Computed values

Crystal	Space group	Case	Theory	Remark	Result	observed
tetragonal WZrTe₈	P422	uniaxially strained by +1.6% along [110]	DFT-LDA	-	DOS near E_F (about ±0.2 eV) 0.281 states/eV per atom	-
tetragonal ScBSe₃	I4̄m2	-	r²SCAN	-	DOS near E_F (about ±0.2 eV) 0.205 states/eV per atom	-
hexagonal SnTaS₂Te₂	P6̄m2	-	DFT-LDA	-	DOS near E_F (about ±0.2 eV) 0.578 states/eV per atom	-
Ga2AlSb3	C2/m	-1% biaxial strain in the (001) plane	r²SCAN	-	DOS near E_F (about ±0.2 eV) 0.336 states/eV per atom; strain energy per atom 2.108 meV/atom; average in-plane stress (σ_xx + σ_yy)/2 (tensile > 0) -1.278 GPa	-
orthorhombic HfSi	Cmmm	-	GGA-PBE	-	DOS near E_F (about ±0.2 eV) 0.470 states/eV per atom	-
orthorhombic Sc₂HfMg	Pmm2	8 GPa	GGA-PBEsol	-	DOS near E_F (about ±0.2 eV) 1.279 states/eV per atom	-
B2 CoAl	Pm-3m	-	DFT-LDA	-	DOS near E_F (about ±0.2 eV) 0.395 states/eV per atom; mean Fermi velocity ⟨v_F⟩ 3.386 10⁵ m/s	-
B2 AlRu	-	uniaxially strained by -1.5% along [001]	DFT-LDA	-	DOS near E_F (about ±0.2 eV) 0.762 states/eV per atom; mean Fermi velocity ⟨v_F⟩ 5.738 10⁵ m/s; strain energy per atom 2.332 meV/atom; axial stress under uniaxial loading (tensile positive) -3.799 GPa	-
Ti4NbN5	C2/m	+2% uniaxial strain along [100]	r²SCAN	-	DOS near E_F (about ±0.2 eV) 0.424 states/eV per atom	-
hexagonal Ti₃P₂S₃	P6̄2m	-	GGA-PBE	-	DOS near E_F (about ±0.2 eV) 0.292 states/eV per atom	-
tetragonal LiO	P4₂/mmc	-	GGA-PBEsol	-	DOS near E_F (about ±0.2 eV) 0.382 states/eV per atom; mean Fermi velocity ⟨v_F⟩ 4.417 10⁵ m/s	-
hcp Cu	-	-	GGA-PBE	-	DOS near E_F (about ±0.2 eV) 0.328 states/eV per atom; mean Fermi velocity ⟨v_F⟩ 10.11 10⁵ m/s	-
Cd4SeSTe2	P4/mmm	-	DFT-LDA	doubtful	DOS near E_F (about ±0.2 eV) 0.301 states/eV per atom	-
rhombohedral ordered GaAs₀.₅Sb₀.₅	R3m	lattice fixed to that of Ga₂PSb	GGA-PBE	-	DOS near E_F (about ±0.2 eV) 0.020 states/eV per atom	-
monoclinic NiSbS₃	C2/m	-	r2SCAN+rVV10	-	DOS near E_F (about ±0.2 eV) 0.418 states/eV per atom	-
tetragonal BeCuCl₄	P4̄m2	-	r²SCAN	-	DOS near E_F (about ±0.2 eV) 0.320 states/eV per atom; electron spin polarization in an energy window around E_F -80.39 %; maximum local spin moment 0.533 μB	-
Sn	R-3	-	GGA-PBEsol	-	DOS near E_F (about ±0.2 eV) 0.201 states/eV per atom	-
hexagonal CoMoSi	P6̄2m	-	GGA-PBE	-	DOS near E_F (about ±0.2 eV) 1.116 states/eV per atom	-
monoclinic Ir₂Pt₂SiGe₃	Pm	-	GGA-PBEsol	-	DOS near E_F (about ±0.2 eV) 0.148 states/eV per atom	-
rhombohedral FePd	R3̄m	-	GGA-PBE	-	DOS near E_F (about ±0.2 eV) 0.813 states/eV per atom; mean Fermi velocity ⟨v_F⟩ 4.005 10⁵ m/s; electron spin polarization in an energy window around E_F -66.52 %; maximum local spin moment 2.840 μB	FePd (CuAu (L1_0) type, ordered, P4/mmm): ordered moment = 2.9 μB (for Fe, extrapolated to 0 K, neutron diffraction and magnetization)
monoclinic Ni₄PtCoFe₄	Pm	+4.5% biaxial (001) strain at constant perpendicular cell length	GGA-PBE	-	DOS near E_F (about ±0.2 eV) 0.956 states/eV per atom; electron spin polarization in an energy window around E_F -62.27 %; maximum local spin moment 2.921 μB; average in-plane stress (σ_xx + σ_yy)/2 (tensile > 0) 15.78 GPa	-
tetragonal SnPbBa₂O₆	P4/mmm	-	rSCAN	-	DOS near E_F (about ±0.2 eV) 0.185 states/eV per atom	-
hexagonal RuZrSi	P6̄2m	shear strain of +6.75% between the [11̄00] and [112̄0] directions	SCAN	-	DOS near E_F (about ±0.2 eV) 0.412 states/eV per atom	-
fcc Fe	Fm3̄m	-	GGA-PBEsol	not the ground state	DOS near E_F (about ±0.2 eV) 1.591 states/eV per atom; mean Fermi velocity ⟨v_F⟩ 3.693 10⁵ m/s; electron spin polarization in an energy window around E_F 5.28 %; maximum local spin moment 0.919 μB	ordered moment = 0.7 μB (γ (fcc), for Fe, approximate, metastable γ-Fe at low temperature)
tetragonal Sn₂Ni₃Ag₃	P4mm	-	GGA-PBEsol	-	DOS near E_F (about ±0.2 eV) 0.615 states/eV per atom	-
Co4HfZrSi4	C2/m	+3% uniaxial strain along [100], other dimensions held	GGA-PBEsol	-	DOS near E_F (about ±0.2 eV) 0.522 states/eV per atom; strain energy per atom 12.29 meV/atom; axial stress under uniaxial loading (tensile positive) 9.851 GPa	-
trigonal CrRuN₂	P3m1	-	GGA-PBE	-	DOS near E_F (about ±0.2 eV) 0.442 states/eV per atom; electron spin polarization in an energy window around E_F -15.30 %; maximum local spin moment 1.897 μB	-
hexagonal VHfN₂	P6̄m2	under biaxial strain of +1.2% in the (0001) plane	r²SCAN	-	DOS near E_F (about ±0.2 eV) 0.508 states/eV per atom; mean Fermi velocity ⟨v_F⟩ 3.125 10⁵ m/s; strain energy per atom 5.109 meV/atom; average in-plane stress (σ_xx + σ_yy)/2 (tensile > 0) 6.937 GPa	-
trigonal Sn₂CGe	P3m1	-	GGA-PBE	-	DOS near E_F (about ±0.2 eV) 0.224 states/eV per atom; mean Fermi velocity ⟨v_F⟩ 3.812 10⁵ m/s	-
monoclinic MoTaS₂Se₂	Pm	-	DFT-LDA	-	DOS near E_F (about ±0.2 eV) 0.542 states/eV per atom	-
PtHg	P4/mmm	-	GGA-PBEsol	-	DOS near E_F (about ±0.2 eV) 0.283 states/eV per atom; mean Fermi velocity ⟨v_F⟩ 9.858 10⁵ m/s	-
VTeF2	P4/mmm	-	WC	not the ground state	DOS near E_F (about ±0.2 eV) 0.868 states/eV per atom; mean Fermi velocity ⟨v_F⟩ 2.631 10⁵ m/s; electron spin polarization in an energy window around E_F 76.29 %; maximum local spin moment 1.559 μB	-